DFT-r2SCAN predicts that the (023) surface of YMgZrN$_3$ [#63] (remark: perhaps lowered by a distortion) has a surface formation energy of 0.84 J m⁻².

r²SCAN+rVV10 predicts that the (0001) surface of V$_2$MnCo$_3$ [#164] has a surface formation energy of 2.85 J m⁻².

DFT-r2SCAN gives the (20-21) surface of LaPtIn [P-62m] a surface formation energy of 1.03 J m⁻².

DFT-r2SCAN predicts that the (101) surface of ThCr$_2$Si$_2$C [#123] has a surface formation energy of 1.83 J m⁻².

r²SCAN+U+rVV10 predicts that the (12$\bar{3}$2) surface of chlormanganokalite (K$_4$MnCl$_6$) has a surface formation energy of 0.33 J m⁻².

r²SCAN+rVV10 predicts that the (331) surface of Mg$_3$CdTe$_4$ [#215] has a surface formation energy of 0.54 J m⁻².

r²SCAN+rVV10 predicts that the (110) surface of NaPd$_2$Pb [#225] has a surface formation energy of 0.72 J m⁻².

DFT-r2SCAN predicts that the (110) surface of Co$_7$Zn [#225] has a surface formation energy of 2.41 J m⁻².

r²SCAN+rVV10 gives the (011) surface of NaTlBr$_4$ [#19] (remark: perhaps lowered by a distortion) a surface formation energy of 0.20 J m⁻².

DFT-r2SCAN gives the (10-11) surface of BaPd6TiSe2S6 [R-3] a surface formation energy of 0.46 J m⁻².

DFT-r2SCAN predicts that the (114) surface of Mg4Ni2GeO8 [I4/mmm] has a surface formation energy of 1.70 J m⁻².

DFT-r2SCAN predicts that the (116) surface of ThMn$_2$B$_2$ [#139] (remark: perhaps lowered by a distortion) has a surface formation energy of 1.89 J m⁻².